compound; system; functional; d_min(C–F), q = -4 [Å]; C dopant offset from the lattice site at q = -4 [Å]
rutile magnesium fluoride; C_Mg center; DD-RSH-CAM; 1.88; 1.91